Simulation summary

When the reaction MoO2Cl2 → MoO2Cl* + Cl* on bare (010) surface plane of NiSi (Pnma indexing, shortest cell edge along b) (A = 1.13 nm² per cell) is calculated with r2SCAN+rVV10 (remark: its electronic state is in doubt; the saddle may be that of another motion; the slab has a lower form), the dTS(Mo–Cl) of the bond cleaved in the reaction is 2.42 angstrom, the lower bound on the imaginary frequency along the reaction coordinate at the transition state is 30 1/cm and the ZPE correction to ETS (reference: separated reactants) is 0.02 eV.
When the reaction MoO2Cl2 → MoO2Cl* + Cl* on amorphous HfO₂ slab terminated by 6.7 F per nm² (A = 1.19 nm² per cell) is calculated with r2SCAN+rVV10 (remark: one patch of a glass that a learned potential made; the slab has a lower form), the dTS(Mo–Cl) of the bond cleaved in the reaction is 2.33 angstrom and the lower bound on the imaginary frequency along the reaction coordinate at the transition state is 125 1/cm.
When the reaction MoO2Cl2 → MoO2Cl* + Cl* on Mo(110), with half a layer of O in threefold hollows (2×1) (1.12 nm² cell) is calculated with r2SCAN+rVV10 (remark: its electronic state is in doubt; other bonds change too), the dTS(Mo–Cl) of the bond cleaved in the reaction is 2.77 angstrom and the lower bound on the imaginary frequency along the reaction coordinate at the transition state is 76 1/cm.